With PET-OMat-S (machine-learned potential), we obtain for SnZnN2 [#115] a Hill shear modulus of 68.20 GPa, a VRH Young's modulus of 174.8 GPa, an elastic tensor component C11 of 258.4 GPa, an elastic tensor component C12 of 49.16 GPa, an elastic tensor component C13 of 103.3 GPa and an elastic tensor component C33 of 173.6 GPa.
Calculations on MoNb7N8 [#25] with MACE-MPA-0 (machine-learned potential) yield a Hill shear modulus of 144.8 GPa, a VRH Young's modulus of 373.5 GPa, a Poisson's ratio (Voigt–Reuss–Hill average) of 0.290, an aggregate compressional wave velocity VP of 7.733 km/s, a polycrystalline shear wave velocity of 4.207 km/s and a Debye temperature (elastic) of 630.4 K.
Calculations on wurtzite BeTe with PET-MAD-S 1.6 (machine-learned potential) yield a Hill shear modulus of 36.38 GPa, a VRH Young's modulus of 89.18 GPa, an elastic tensor component C11 of 107.6 GPa, an elastic tensor component C12 of 32.72 GPa, an elastic tensor component C13 of 20.92 GPa and an elastic tensor component C33 of 123.4 GPa.
With PET-OMat-S (machine-learned potential), we obtain for NiVSi [#216] a Hill shear modulus of 72.45 GPa, a VRH Young's modulus of 188.5 GPa, an elastic tensor component C11 of 237.8 GPa, an elastic tensor component C12 of 118.1 GPa and an elastic tensor component C44 of 82.33 GPa.
With vdW-DF-cx, we obtain for InB3Sb4 [P-43m] (remark: doubtful) a Hill shear modulus of 41.07 GPa, a VRH Young's modulus of 104.8 GPa, an elastic tensor component C11 of 122.5 GPa, an elastic tensor component C12 of 55.60 GPa, an elastic tensor component C44 of 47.12 GPa and a Poisson's ratio (Voigt–Reuss–Hill average) of 0.276.
Calculations on Li8TiO6 [P63cm] with r2SCAN meta-GGA yield a Hill shear modulus of 52.83 GPa, a VRH Young's modulus of 129.6 GPa, an elastic tensor component C11 of 144.1 GPa, an elastic tensor component C12 of 50.90 GPa and an elastic tensor component C13 of 46.51 GPa.
With MACE-MPA-0 (machine-learned potential), we obtain for MgCsCl3 [#166] a Hill shear modulus of 10.72 GPa, a VRH Young's modulus of 27.18 GPa, an elastic tensor component C11 of 31.93 GPa, an elastic tensor component C12 of 11.26 GPa, an elastic tensor component C13 of 10.43 GPa and an elastic tensor component C33 of 50.22 GPa.
Calculations on CuAu-I GaAlAs2 with DFT (PBEsol) yield a Hill shear modulus of 40.41 GPa, a VRH Young's modulus of 102.0 GPa and a ΔE relative to Pmn21 of -7.21 meV atom⁻¹.